First-principles data

- MnCl2 [I-42d]: r2SCAN+U+rVV10 largest atomic moment 4.32 μB, magnetisation 0.00 T, lead of parallel spins over the best other order -49 meV per magnetic atom
- InEuBS3 [C2/m]: r2SCAN+rVV10 (remark: the magnetic order is undecided) largest atomic moment 6.82 μB, magnetisation 0.57 T, size of the spin polarisation at Fermi level 90 %, lead of parallel spins over the best other order 4 meV per magnetic atom
- VMnF4 [P2]: r2SCAN+U largest atomic moment 4.26 μB, magnetisation 0.00 T, lead of parallel spins over the best other order -16.4 meV per magnetic atom
- GdCsGeS4 [P21]: r2SCAN+rVV10 largest atomic moment 6.98 μB, magnetisation 0.00 T, lead of parallel spins over the best other order 0.0 meV per magnetic atom
- Mn7Li15SbO24 [C2]: r2SCAN+U (remark: the magnetic order is undecided) largest atomic moment 2.62 μB
- CrLa2O2Cl4 [P-1]: r2SCAN+U largest atomic moment 3.02 μB, magnetisation 0.00 T, lead of parallel spins over the best other order -5 meV per magnetic atom
- MnZn2K3F9 [P4/mmm]: r2SCAN+U largest atomic moment 4.18 μB, magnetisation 0.00 T, lead of parallel spins over the best other order -27 meV per magnetic atom
- Sn2Eu6NF [Fm-3m]: r2SCAN largest atomic moment 6.66 μB, magnetisation 1.89 T, size of the spin polarisation at Fermi level 98 %, lead of parallel spins over the best other order 16 meV per magnetic atom
- Ni2KSe2 [I4/mmm]: r2SCAN+rVV10 largest atomic moment 0.94 μB, magnetisation 0.27 T, size of the spin polarisation at Fermi level 26 %, lead of parallel spins over the best other order 7 meV per magnetic atom
- MnZrGe [P-62m]: r2SCAN largest atomic moment 3.50 μB, magnetisation 0.65 T, size of the spin polarisation at Fermi level 1 %, lead of parallel spins over the best other order 95.9 meV per magnetic atom
- PuB2C2 [P4/mbm]: r2SCAN largest atomic moment 4.76 μB, magnetisation 0.00 T, size of the spin polarisation at Fermi level 0.0 %, lead of parallel spins over the best other order -23 meV per magnetic atom
- Ga2Fe2Sr4O11 [Fmmm]: r2SCAN+U (remark: the magnetic order is undecided) largest atomic moment 3.54 μB, magnetisation 0.40 T, size of the spin polarisation at Fermi level 84 %, lead of parallel spins over the best other order 1.4 meV per magnetic atom
- tavorite LiFePO5H: r2SCAN largest atomic moment 3.99 μB, magnetisation 0.00 T, lead of parallel spins over the best other order -78 meV per magnetic atom
- Be2NiMnP [P4/nmm]: r2SCAN+rVV10 largest atomic moment 3.27 μB, magnetisation 0.00 T, size of the spin polarisation at Fermi level 0.0 %, lead of parallel spins over the best other order -103 meV per magnetic atom
- CrLiF3 [Cmmm]: r2SCAN largest atomic moment 3.54 μB, magnetisation 0.00 T
- CuF4 [Cmce]: r2SCAN largest atomic moment 0.41 μB, magnetisation 0.00 T, size of the spin polarisation at Fermi level 0.0 %, lead of parallel spins over the best other order -17.2 meV per magnetic atom